Calculated properties

Task: estimate the r²SCAN result for a neutral missing Sr atom (site 2 of 3) in Sr7Au3 (P63mc) (40-atom cell).
Answer: mean outward shift of the defect site's first shell of neighbours 0.325 Å and largest shift of a host atom 0.380 Å

Q: What does r²SCAN give for a neutral missing Ni atom (site 1 of 2) in FeRhNi6 (P-6m2) (24-atom cell)?
A: The mean outward shift of the defect site's first shell of neighbours is -0.025 Å and the largest shift of a host atom is 0.093 Å.

Q: What does r²SCAN give for a neutral Cu-on-Y antisite in YPt2Cu (P4/mmm) (32-atom cell)?
A: The mean outward shift of the defect site's first shell of neighbours is -0.095 Å and the largest shift of a host atom is 0.113 Å.

Q: What does r²SCAN give for a neutral missing Fe atom (site 6 of 6) in Fe6CoPtNi4 (Cm) (36-atom cell)?
A: The mean outward shift of the defect site's first shell of neighbours is -0.049 Å and the largest shift of a host atom is 0.143 Å.

Q: What does r²SCAN give for a neutral missing Y atom in Y3IrRhPtZn3 (P3) (27-atom cell)?
A: The mean outward shift of the defect site's first shell of neighbours is -0.049 Å and the largest shift of a host atom is 0.264 Å.

Q: What does r²SCAN give for a neutral Ga-on-Fe antisite in FeCoGaSi (F-43m) (32-atom cell) (remark: doubtful)?
A: The mean outward shift of the defect site's first shell of neighbours is 0.106 Å and the largest shift of a host atom is 0.136 Å.

Task: estimate the r²SCAN result for a neutral missing O atom (2-fold site) in BaCa2As2O8 (R-3) (26-atom cell).
Answer: mean outward shift of the defect site's first shell of neighbours -0.133 Å and largest shift of a host atom 0.232 Å

Task: estimate the r²SCAN result for a neutral Al-on-Sb antisite (site 3 of 3) in InAl5As3Sb3 (P3m1) (36-atom cell).
Answer: mean outward shift of the defect site's first shell of neighbours -0.067 Å and largest shift of a host atom 0.120 Å

Task: estimate the r²SCAN result for a neutral missing Tl atom in cubic perovskite thallium manganese chloride (30-atom cell).
Answer: mean outward shift of the defect site's first shell of neighbours 0.088 Å and largest shift of a host atom 0.159 Å

Q: What does r²SCAN give for a neutral In-on-Au antisite in Au3In (Pm-3m) (32-atom cell)?
A: The mean outward shift of the defect site's first shell of neighbours is 0.015 Å and the largest shift of a host atom is 0.125 Å.

Q: What does r²SCAN give for a neutral missing As atom (5-fold site) in Ca2Cu4GeAs3 (P-4m2) (30-atom cell)?
A: The mean outward shift of the defect site's first shell of neighbours is -0.130 Å and the largest shift of a host atom is 0.219 Å.

Task: estimate the HSE result for a neutral missing Al atom (site 2 of 2) in Al4TiGeO10 (Amm2) (48-atom cell).
Answer: mean outward shift of the defect site's first shell of neighbours 0.130 Å and largest shift of a host atom 0.282 Å

Q: What does r²SCAN give for a neutral missing Ga atom in VIrCoGa (F-43m) (32-atom cell)?
A: The mean outward shift of the defect site's first shell of neighbours is -0.093 Å and the largest shift of a host atom is 0.134 Å.

Q: What does r²SCAN give for a neutral missing Cr atom in ZnCr2Te4 (Fd-3m) (28-atom cell)?
A: The mean outward shift of the defect site's first shell of neighbours is 0.001 Å and the largest shift of a host atom is 0.155 Å.

Task: estimate the r²SCAN result for a neutral missing O atom (site 5 of 12) in ZnV2O4 (P3m1) (42-atom cell).
Answer: mean outward shift of the defect site's first shell of neighbours -0.064 Å and largest shift of a host atom 0.082 Å

Q: What does r²SCAN give for a neutral missing Fe atom in iron vanadate-IV (24-atom cell) (remark: not the ground state)?
A: The mean outward shift of the defect site's first shell of neighbours is 0.162 Å and the largest shift of a host atom is 0.295 Å.

Task: estimate the r²SCAN result for a neutral Se-on-Te antisite (next to 3 Pb and 3 Sn) in Pb2SnSeTe2 (P3m1) (24-atom cell).
Answer: mean outward shift of the defect site's first shell of neighbours -0.077 Å and largest shift of a host atom 0.234 Å

Task: estimate the r²SCAN result for a neutral Al-on-Ga antisite in Li3AlGa2O6 (C2/m) (36-atom cell).
Answer: mean outward shift of the defect site's first shell of neighbours -0.062 Å and largest shift of a host atom 0.064 Å

Task: estimate the r²SCAN result for a neutral Rh-on-Pd antisite in Y3RhPd2In2Sn (Cm) (27-atom cell).
Answer: mean outward shift of the defect site's first shell of neighbours -0.034 Å and largest shift of a host atom 0.060 Å

Task: estimate the r²SCAN result for a neutral Ti vacancy (site 1 of 4) in Ti5Nb3C4 (Cm) (24-atom cell).
Answer: mean outward shift of the defect site's first shell of neighbours 0.062 Å and largest shift of a host atom 0.101 Å

Q: What does r²SCAN give for a neutral Ga-on-Sn antisite in Ba5Ga2Al3Sn (P-6m2) (44-atom cell)?
A: The mean outward shift of the defect site's first shell of neighbours is -0.063 Å and the largest shift of a host atom is 0.098 Å.

Task: estimate the r²SCAN result for a neutral missing Y atom in YPdAs (P31m) (27-atom cell).
Answer: mean outward shift of the defect site's first shell of neighbours 0.023 Å and largest shift of a host atom 0.244 Å

Q: What does r²SCAN give for a neutral missing N atom (site 4 of 4) in Sc7AlN8 (Pmmm) (32-atom cell)?
A: The mean outward shift of the defect site's first shell of neighbours is 0.076 Å and the largest shift of a host atom is 0.137 Å.

Q: What does r2SCAN+D3(BJ) give for a neutral missing Sn atom in VSnS3Te (P3m1) (24-atom cell)?
A: The mean outward shift of the defect site's first shell of neighbours is 0.057 Å and the largest shift of a host atom is 0.102 Å.